Si2N2O (space group Cmc21), O on N's site, charge +1, C1 symmetry / RPBE at r2SCAN's lattice / mean distance from O to 3 Si neighbours (for the defect's O): 1.794 Å
4H-SiC (space group P63mc), oxygen-silicon pair (O_i–Si_C), polytype 4H, defect charge +2, local symmetry C1 / PBEsol at r2SCAN's lattice / mean distance from O to 3 Si neighbours (for the defect's O): 1.746 Å / bond length Si-O (the 2nd shortest at the defect): 1.769 Å